First-principles data

- LaGdCu2O4 [P-3m1]: DFT-r2SCAN electron effective mass m_n* (density of states) 2.4 mₑ, effective density of states in the conduction band at 300 K 9.3e+19 cm⁻³, ΔE to next CB (same spin) 0.00 eV, hole effective mass 4.7 mₑ, m*_DOS,h 7.3 mₑ, 300 K effective density of valence-band states N_V 4.9e+20 cm⁻³
- C15H14N2O [P-1]: r2SCAN+rVV10 electron effective mass m_n* (density of states) 3.5 mₑ, effective density of states in the conduction band at 300 K 1.6e+20 cm⁻³, energy of the next conduction band above the lowest one 0.12 eV, hole effective mass 10 mₑ, m*_DOS,h 9.0 mₑ, 300 K effective density of valence-band states N_V 6.8e+20 cm⁻³
- Ba2ZnSbAs [P21/m]: r2SCAN+rVV10 electron effective mass m_n* (density of states) 0.89 mₑ, effective density of states in the conduction band at 300 K 2.1e+19 cm⁻³, energy of the next conduction band above the lowest one 0.00 eV, hole effective mass 0.25 mₑ, m*_DOS,h 0.42 mₑ, 300 K effective density of valence-band states N_V 6.8e+18 cm⁻³
- CaCuN [Cmcm]: DFT-r2SCAN electron effective mass m_n* (density of states) 1.9 mₑ, effective density of states in the conduction band at 300 K 6.8e+19 cm⁻³, energy of the next conduction band above the lowest one 0.50 eV, hole effective mass 1.0 mₑ, m*_DOS,h 2.2 mₑ, 300 K effective density of valence-band states N_V 8.3e+19 cm⁻³
- RbBrCl [I4/mmm]: r2SCAN+rVV10 electron effective mass m_n* (density of states) 2.3 mₑ, effective density of states in the conduction band at 300 K 8.7e+19 cm⁻³, energy of the next conduction band above the lowest one 2.35 eV, hole effective mass 2.4 mₑ, m*_DOS,h 11 mₑ, 300 K effective density of valence-band states N_V 9e+20 cm⁻³
- Ba2AgInO4 [P4/mmm]: DFT-r2SCAN electron effective mass m_n* (density of states) 0.34 mₑ, effective density of states in the conduction band at 300 K 5e+18 cm⁻³, energy of the next conduction band above the lowest one 2.34 eV, hole effective mass 0.71 mₑ, m*_DOS,h 1.7 mₑ, 300 K effective density of valence-band states N_V 5.8e+19 cm⁻³
- CrV3O9 [C2/c]: r2SCAN+U electron effective mass m_n* (density of states) 2.1 mₑ, effective density of states in the conduction band at 300 K 7.8e+19 cm⁻³, ΔE to next CB (same spin) 0.16 eV, hole effective mass 5.9 mₑ, m*_DOS,h 11 mₑ, 300 K effective density of valence-band states N_V 9.2e+20 cm⁻³
- Zr2ON2 [P1]: DFT-r2SCAN electron effective mass m_n* (density of states) 0.73 mₑ, effective density of states in the conduction band at 300 K 1.6e+19 cm⁻³, energy of the next conduction band above the lowest one 0.65 eV, hole effective mass 1.6 mₑ, m*_DOS,h 1.9 mₑ, 300 K effective density of valence-band states N_V 6.7e+19 cm⁻³